Simulation summary

When L12 TaRh₃ is calculated with WC, the DOS within ~0.2 eV of EF is 0.556 states/eV per atom and the average electron speed at the Fermi level is 5.118 10⁵ m/s.
When Hf₂SnSiO₈ (I4̄m2, tetragonal) (-1.2% uniaxial strain parallel to [110]) is calculated with PBE, the unit cell dimension a is 6.756 Å, the unit cell dimension c is 6.432 Å, the calculated density is 7.149 g/cm3, the average nearest-neighbour interatomic distance is 1.852 Å, the minimum distance from Si to its nearest neighbors is 1.658 Å and the maximum distance from Si to its first-shell neighbors is 1.658 Å.
When Li2TaNbO6 (R3) is calculated with GW (G0W0 from PBE), the calculated minimum vertical band gap is 5.124 eV.
When Pb₂AsTaO₆ (Pmm2, orthorhombic) is calculated with rev-vdW-DF2, the calculated density is 8.700 g/cm3, the average nearest-neighbour interatomic distance is 2.015 Å, the unit cell dimension a is 4.056 Å, the length of lattice vector b is 8.259 Å, the unit cell dimension c is 4.366 Å and the As-site bond length averaged over the 5 nearest neighbours is 2.081 Å.
When Ru₂Co₄NiPt (P2/m, monoclinic) ((010) biaxial strain, ε = -3%) is calculated with PBE, the DOS within ~0.2 eV of EF is 1.431 states/eV per atom, the DOS spin polarization near EF is -13.89 %, the largest atomic spin magnetic moment is 1.639 μ_B and the mean in-plane stress σ∥ (positive = tensile) is -12.97 GPa.
We ran PBEsol on RuCo3Si4 (R3) (+0.5% uniaxial strain along [1-100]) and found that its cell volume per atom is 11.3 Å³/atom.
When In₂Al₃Sb₂As₃ (R3m, rhombohedral) is calculated with MACE-MPA-0 (machine-learned potential), the bulk modulus B0 is 53 GPa.
When CsTlF₃ (Fm3̄m, cubic) is calculated with PBE, the calculated minimum vertical band gap is 2.681 eV.
We ran LDA on AlBN₂ (P4̄m2, tetragonal) ((001) biaxial strain, ε = -2.4%) (remark: doubtful) and found that its hole effective mass (harmonic mean over directions) is 0.838 m_e.
When Y2Sc2AlInAs6 (P2/m) is calculated with r2SCAN, the calculated density is 5.365 g/cm3, the average nearest-neighbour interatomic distance is 2.782 Å, the unit cell dimension a is 6.882 Å, the length of lattice vector b is 3.979 Å, the unit cell dimension c is 9.709 Å and the lattice angle β of the conventional cell is 90.07 deg.
We ran GW (G0W0 from PBEsol) on GeSnSSe (R3m, rhombohedral) (remark: doubtful: the gap is so narrow that the bands may be crossed or inverted) and found that its calculated minimum vertical band gap is 0.115 eV.
We ran PET-OMat-S (machine-learned potential) on MnFe₄Co₃ (Pm, monoclinic) (-1% uniaxial strain parallel to [001]) and found that its strain energy per atom is 0.996 meV atom⁻¹ and its longitudinal stress in uniaxial tension (+) or compression (−) is -2.823 GPa.
We ran r2SCAN on Zn3InScO6 (R3m) (+1% uniaxial strain along [11-20]) and found that its calculated E_gap is 1.45 eV.
We ran PBE on anatase HfO2 (I41/amd) (-3% biaxial strain in the (001) plane) and found that its unit cell dimension a is 3.885 Å, its unit cell dimension c is 11.01 Å, its calculated density is 8.416 g/cm3, its average nearest-neighbour interatomic distance is 2.028 Å, its minimum distance from O to its nearest neighbors is 2.028 Å and its maximum distance from O to its first-shell neighbors is 2.167 Å. Measurements on unstrained HfO2 (tetragonal, P42/nmc) find a density of 10.01 g/cm³ (high-temperature phase).
When HfZrO₄ (I4̄m2, tetragonal) is calculated with CHGNet 0.3.0 (machine-learned potential), the cell volume per atom is 14.5 Å³/atom.
When Sc₄InAlN₆ (C2/m, monoclinic) is calculated with PBE, the lowest zone-center optical phonon frequency (negative if imaginary) is 126.2 1/cm.
We ran PET-MAD-S 1.6 (machine-learned potential) on Si₄GeSn₃ (Cm, monoclinic) (+2% uniaxial strain parallel to [100]) and found that its strain energy per atom is 3.065 meV atom⁻¹ and its longitudinal stress in uniaxial tension (+) or compression (−) is 1.898 GPa.
We ran GW (G0W0 from PBE) on K₂NaCl₃ (I4/mmm, tetragonal) and found that its calculated E_gap is 7.70 eV.
We ran r2SCAN+rVV10 on SnReSe₂Te₂ (Pm, monoclinic) (under 1.5 GPa) and found that its maximum distance from Sn to its first-shell neighbors is 3.036 Å and its volumetric change is -3.847 %.
When a two-dimensional crystal of Ta₄MoS₁₀ is calculated with PBE, the E_vac − EF is 5.86 eV.
We ran PBE on Rb2Mg2SbBi (P4mm) (+2% uniaxial strain along [001]) (remark: without LO-TO splitting) and found that its highest-frequency Γ mode without LO–TO splitting is 244 1/cm.
When WMo₃N₄ (Imm2, orthorhombic) is calculated with PBE, the DOS within ~0.2 eV of EF is 0.522 states/eV per atom.
When Cs₃Mn₈O₁₇ (C2/m, monoclinic) is calculated with PBE+U, the formation energy is -1.79 eV/atom.
We ran r2SCAN on α-SrSi₂ ((001) biaxial strain, ε = +2.25%) and found that its lowest zone-center optical phonon frequency (negative if imaginary) is 64.04 1/cm.